Computed values

Within r²SCAN shifted to the HSE06 gap + SOC, ordered Sr<sub>0.5</sub>Ca<sub>0.5</sub>Po (space group R-3m) is found to have a n<sub>o</sub>(589 nm) of 3.26 and a n (E ∥ c, λ = 589 nm) of 3.27. F<sub>6</sub>KMgRh (space group Imma) was studied in r²SCAN shifted to the HSE06 gap, where its n (E ∥ a, λ = 589 nm) equals 1.53, its refractive index at 589 nm for light polarized along b equals 1.59 and its n (E ∥ c, λ = 589 nm) equals 1.50. Cr<sub>2</sub>MnO<sub>6</sub>Sn (space group R3) was studied in r²SCAN+U shifted to the HSE06 gap, where its n<sub>o</sub>(589 nm) equals 2.23 and its n (E ∥ c, λ = 589 nm) equals 2.21. Co<sub>3</sub>F<sub>5</sub>O (space group Pmn2<sub>1</sub>) was studied in r²SCAN+U shifted to the HSE06 gap, where its n (E ∥ a, λ = 589 nm) equals 1.77, its refractive index at 589 nm for light polarized along b equals 2.01 and its n (E ∥ c, λ = 589 nm) equals 2.00. C<sub>2</sub>InNaO<sub>6</sub> (space group R-3) was studied in r²SCAN shifted to the HSE06 gap, where its n<sub>o</sub>(589 nm) equals 1.74 and its n (E ∥ c, λ = 589 nm) equals 1.53. Within r²SCAN shifted to the HSE06 gap, Cu2HgSiTe2S2 (space group C2) is found to have an index of refraction at 589 nm almost perpendicular to the ab-plane of 3.42, a refractive index at 589 nm for light polarized along b of 3.47 and an index of refraction at 589 nm along a principal axis tilted 8° from a of 3.51. C<sub>22</sub>H<sub>10</sub>F<sub>6</sub> (space group P2<sub>1</sub>/c) was studied in r²SCAN+rVV10 shifted to the HSE06 gap, where its index of refraction at 589 nm along a principal axis tilted 13° from a equals 1.51, its refractive index at 589 nm for light polarized along b equals 2.10 and its 589 nm refractive index for polarization 29° off the c-axis equals 2.50. CoF<sub>8</sub>H<sub>2</sub>Na<sub>2</sub> (space group C2/m) was studied in r²SCAN+U shifted to the HSE06 gap, where its 589 nm refractive index for polarization 27° off the c-axis equals 1.56, its refractive index at 589 nm for light polarized along b equals 1.61 and its index of refraction at 589 nm along a principal axis tilted 52° from a equals 1.61. dilithium disulfide (Li<sub>2</sub>S<sub>2</sub>) (space group P4<sub>2</sub>/mnm) was studied in r²SCAN shifted to the HSE06 gap, where its n<sub>o</sub>(589 nm) equals 2.00 and its n (E ∥ c, λ = 589 nm) equals 1.84. Within r²SCAN shifted to the HSE06 gap, Ba2YAg5S6 (space group C2/m) is found to have a refractive index at 589 nm for light polarized along b of 2.62, an index of refraction at 589 nm along a principal axis tilted 30° from a of 2.69 and a 589 nm refractive index for polarization 35° off the c-axis of 2.73. FeGaO<sub>6</sub>Sb (space group C2/c) was studied in r²SCAN+U shifted to the HSE06 gap, where its index of refraction at 589 nm along a principal axis tilted 31° from a equals 2.22, its refractive index at 589 nm for light polarized along b equals 2.52 and its 589 nm refractive index for polarization 35° off the c-axis equals 4.66. C<sub>7</sub>H<sub>6</sub>O<sub>3</sub>S (space group P2<sub>1</sub>/c) was studied in r²SCAN+rVV10 shifted to the HSE06 gap, where its refractive index at 589 nm for light polarized along b equals 1.71, its principal refractive index at 589 nm (axis close to the bc-plane normal) equals 1.93 and its 589 nm refractive index for polarization 8° off the c-axis equals 2.19. Within r²SCAN shifted to the HSE06 gap + SOC, zinc indium telluride (ZnIn<sub>2</sub>Te<sub>4</sub>) (space group I-42m) is found to have a n<sub>o</sub>(589 nm) of 3.37 and a n (E ∥ c, λ = 589 nm) of 3.55. Within r²SCAN+U shifted to the HSE06 gap, Co2P2O7 (space group P-1) is found to have an index of refraction at 589 nm along a principal axis tilted 22° from a of 1.73, a 589 nm refractive index for polarization 25° off the c-axis of 1.75 and a refractive index at 589 nm in a direction 23° from the b axis of 1.76. Within r²SCAN+U shifted to the HSE06 gap, CNa<sub>2</sub>O<sub>7</sub>PV (space group P2<sub>1</sub>) is found to have a refractive index at 589 nm for light polarized along b of 1.61, an index of refraction at 589 nm along a principal axis tilted 24° from a of 1.61 and a 589 nm refractive index for polarization 22° off the c-axis of 1.69. BrN<sub>3</sub>Nd<sub>6</sub>S<sub>4</sub> (space group Pnma) was studied in r²SCAN shifted to the HSE06 gap, where its n (E ∥ a, λ = 589 nm) equals 2.64, its refractive index at 589 nm for light polarized along b equals 2.62 and its n (E ∥ c, λ = 589 nm) equals 2.69.